{"compound": "GaAl2PSb2", "space_group": "Cm", "method": "DFT-PBEsol", "electron effective mass [m_e]": 0.23}
{"compound": "ZnSiN2", "space_group": "R-3m", "system": "-0.8% biaxial strain in the (0001) plane", "method": "DFT-PBE", "electron effective mass [m_e]": 0.44}
{"compound": "trigonal LaYO3 (lanthanum yttrium oxide)", "space_group": "#156", "system": "external pressure of 3 GPa", "method": "DFT (LDA)", "electron effective mass [m_e]": 0.98}
{"compound": "tetragonal CdZnS2", "space_group": "#115", "system": "external pressure of 1 GPa", "method": "DFT-r2SCAN", "electron effective mass [m_e]": 0.17}
{"compound": "Al2AsSb", "space_group": "P-4m2", "method": "PBE+D3(BJ)", "electron effective mass [m_e]": 0.14}
{"compound": "Tl3TaO4", "space_group": "I-43m", "method": "DFT-r2SCAN", "electron effective mass [m_e]": 0.45}
{"compound": "NaCl-type strontium sulfide", "system": "+3.6% biaxial (001) strain at constant perpendicular cell length", "method": "DFT-PBEsol", "remark": "doubtful", "electron effective mass [m_e]": 0.43}
{"compound": "rock-salt BaTe", "space_group": "Fm-3m", "system": "-1.5% uniaxial strain along [110]", "method": "rSCAN", "remark": "doubtful", "electron effective mass [m_e]": 0.37}